[PET-OMAD-S (machine-learned potential)] Cd2Zn4S5Se in R3m (remark: without LO-TO splitting): highest-frequency Γ mode without LO–TO splitting = 342 cm-1